Computed values

* orthorhombic YNiAl3(001) (space group Pnma), 21.1 Å film: HSEsol calculated band gap 0.0 eV
* monoclinic Ga3TeSeS (space group Cm): HISS+SOC calculated band gap 2.0 eV